Calculated properties

ordered ZnI0.5Br1.5 (space group Pmm2) was studied in r2SCAN+rVV10, where its calculated minimum vertical band gap in the presence of SOC equals 2.48 eV. the zirconium platinum aluminum silicide Zr3PtAl3Si2 (space group P-62m) was studied in DFT (r2SCAN), where its imaginary part of the interband dielectric function at 3 eV equals 19 and its imaginary part of the interband dielectric function at 5 eV equals 12. Within DFT (r2SCAN), NiPt2 (space group Cmcm) is found to have a color coordinate L* of 88, a redness (a*) of 0.00, a CIELAB yellow-blue coordinate b* of 4 and a chroma C* of 4. Within r2SCAN+rVV10, the lanthanum selenide La6Se5 (space group C2/m) is found to have a shear elastic modulus of 31.0 GPa, a tensile modulus of 80.0 GPa, a Poisson's ratio (μ) of 0.29, a crystal density of 6.14 g cm⁻³, a hydrostatic bulk modulus of 64.0 GPa and a universal anisotropic index of 1.8. the Zr-Mn-Cu compound Zr4MnCu3 (space group P4/mmm) was studied in DFT (r2SCAN), where its reflectivity (450 nm) equals 41 %, its reflectivity (550 nm) equals 47 %, its reflectivity (633 nm) equals 51 % and its reflectivity (650 nm) equals 52 %. the Nb-Au compound Nb2Au (space group Fmmm) was studied in DFT (r2SCAN), where its optical absorption per unit volume of a small spherical particle in water between 400 and 700 nm equals 13 μm²/μm³ and its optical absorption per unit volume of a small spherical particle in water between 700 and 1350 nm equals 3.5 μm²/μm³. Within r2SCAN+rVV10, Sb1 Sn3 Te4 (space group I4/mmm) is found to have a color coordinate L* of 89, a redness (a*) of 3, a CIELAB yellow-blue coordinate b* of 0.00 and a chroma C* of 3. the zirconium beryllium germanide ZrBeGe (space group P63/mmc) was studied in DFT (r2SCAN), where its mean atomic volume equals 15.1 Å3/atom.